DFT results

Q: What does DFT (r2SCAN) give for SnPt6Mg (space group P4/mmm, #123)?
A: The unscreened Drude ħω_p is 4.41 eV, the lowest-energy plasmon is 19.14 eV, the opaque-surface solar absorptance α_sol is 39 %, the T_lum (film thickness 10 nm) is 12 %, the width of the hyperbolic frequency range is 0.00 eV and the mean interband ε″ (800–2500 nm) is 28.

Q: What does DFT (r2SCAN) give for Mg3Ru3Ge2Si (space group P-62m)?
A: The unscreened Drude ħω_p is 2.95 eV, the minimum principal-axis bare plasma energy ħω_p,min is 2.19 eV, the lowest-energy plasmon is 18.77 eV, the opaque-surface solar absorptance α_sol is 50 %, the T_lum (film thickness 10 nm) is 24 % and the width of the hyperbolic frequency range is 0.00 eV.

Q: What does DFT (r2SCAN) give for Fe6Si (space group R-3m, #166)?
A: The unscreened Drude ħω_p is 5.43 eV, the minimum principal-axis bare plasma energy ħω_p,min is 4.72 eV, the lowest-energy plasmon is 17.84 eV, the negative of the ratio of the real to the imaginary part of the permittivity at 633 nm is 0.17, the opaque-surface solar absorptance α_sol is 38 % and the T_lum (film thickness 10 nm) is 26 %.

Q: What does r2SCAN+rVV10 give for Sn2Te2Se (space group R-3m, #166)?
A: The unscreened Drude ħω_p is 3.45 eV, the minimum principal-axis bare plasma energy ħω_p,min is 3.13 eV, the lowest-energy plasmon is 15.85 eV, the opaque-surface solar absorptance α_sol is 53 %, the T_lum (film thickness 10 nm) is 37 % and the width of the hyperbolic frequency range is 0.00 eV.